DFT results

| crystal | space group | case | theory | remark | result |
|---|---|---|---|---|---|
| RhNi$_4$Cu$_4$ | I4/mmm | - | DFT (r2SCAN) | - | total magnetic moment per atom 0.2 μ_B/atom |
| ordered Sn$_{0.5}$Ge$_{0.5}$ | P2$_1$ | neutral germanium-site vacancy (site 1 of 3), 24-atom cell, Sn-rich | DFT (r2SCAN) | - | defect formation energy 1.9 eV |
| Nb$_7$Ru | I4/mmm | (100) face, 11.4 Å film | DFT-PBEsol | - | specific surface energy 2.5 J/m2 |
| Mg$_4$PtPdGe$_2$ | P$\bar{6}$m2 | (11$\bar{2}$0) face, 10.9 Å film | hybrid DFT (HSE06) | doubtful | mean density of states in a window of roughly ±0.2 eV centred on E$_F$ 0.170 states/eV per atom |